Simulation summary

amorphous oxide of Ga and Zn in the atomic ratio 1:1, Zn atom (bonded to 4 O at 1.95 to 2.06 Å), pristine, quenched model 3 / r²SCAN with semicore states (remark: such values missed their lab check; a learned potential made the glass) / ⁶⁷Zn quadrupole coupling C_Q (eQV_zz/h): 21.2 MHz
Cl occupying Mo sites at the coincidence-lattice interface of tetragonal MoSi2(110) against N-terminated TaN(0001) (WC structure), areal solute density 1/0.71 nm⁻², commensurate 4:9 surface cells, θ = 0.1°, ε(TaN) = 2.8%, 2.5% / r²SCAN (remark: not checked against measurements; an idealized interface, with no sites tried inside the TaN; may depend strongly on the coverage; the fracture surfaces are metastable; the host has moments that may be an artifact) / fracture-surface segregation energy of a substitutional solute relative to bulk MoSi2, solute on the MoSi2 side (negative if bound): -9.21 eV